First-principles data

formula; symmetry; system; theory; remark; surface energy [J/m2]
KVCl6; C2/c; (21-1) surface; r2SCAN+rVV10; -; 0.21
Lu2O3(111) surface; Ia-3, #206; -; DFT (r2SCAN); -; 1.17
K4TaNb3O8F8; P2/c; (001) surface; DFT (r2SCAN); -; 0.29
Cs2Ge2Te5(001) surface; C2/c, #15; -; r2SCAN+rVV10; -; 0.23
NaTiPdAgBi2; I212121; (100) surface; DFT (r2SCAN); may be polar; 0.70
KHg2AlTe4(150) surface; C2221, #20; -; DFT (r2SCAN); -; 0.22
NaTlS(011) surface; Pnma, #62; -; DFT (r2SCAN); -; 0.24
Y4ZrRuRhN(100) surface; C2, #5; -; DFT (r2SCAN); -; 1.32
Ti7Fe17Si8(100) surface; Fm-3m, #225; -; DFT (r2SCAN); -; 2.55
Cd9Ga4Te11; Pmm2; (100) surface; r2SCAN+rVV10; -; 0.42
CsCdBr2Cl(102) surface; P4/mmm, #123; -; DFT (r2SCAN); -; 0.20
SiS(210) surface; Pnma, #62; -; r2SCAN+D4; -; 0.18
Mn2Al9C5N(0001) surface; P3m1, #156; -; DFT (r2SCAN); perhaps lowered by a distortion; 1.00
LaAcO2Te(105) surface; I4mm, #107; -; r2SCAN+rVV10; -; 0.93
NiCrO4; Cmcm; (011) surface; DFT (r2SCAN); -; 0.61
SnBi2Sb2(01-15) surface; P-3m1, #164; -; DFT (r2SCAN); -; 0.32
La2ZnO4(101) surface; Pnma, #62; -; DFT (r2SCAN); -; 0.70
CaDy2Ta2WN6(310) surface; Cmcm, #63; -; DFT (r2SCAN); -; 2.07
Ca2H2Te; P-3m1; (01-11) surface; DFT (r2SCAN); -; 0.27
MAX-phase Ta2GaC(20-21) surface; -; -; DFT (r2SCAN); -; 2.23
BaYAlTiO6(11-2) surface; Cm, #8; -; DFT (r2SCAN); -; 1.37
Fe7Ga5Al19(001) surface; Pm, #6; spin-paired calculation; DFT (r2SCAN); may be polar; 1.52
Lu2BiGa3Mo2O12; I41/acd; (110) surface; r2SCAN+U; -; 2.06
LaBiO2Te(010) surface; Cmcm, #63; -; DFT (r2SCAN); -; 0.59
Zr3BeB5(10-12) surface; P-6m2, #187; -; DFT (r2SCAN); -; 3.14
Hf2CBr2; P-3m1; (0001) surface; r2SCAN+D4; -; 0.11
TiSnO4(310) surface; Pc, #7; -; DFT (r2SCAN); -; 1.44
Ba4CaSb3O12(210) surface; Im-3m, #229; -; DFT (r2SCAN); -; 0.76
SnTe; P63mc; (11-22) surface; r2SCAN+rVV10; -; 0.39
In4B9Se9(100) surface; P-1, #2; -; DFT (r2SCAN); -; 0.08
WO3; R3; (10-11) surface; r2SCAN+U; may be polar; 0.63
Y2BC2(110) surface; I4/mmm, #139; -; DFT (PBEsol); -; 1.22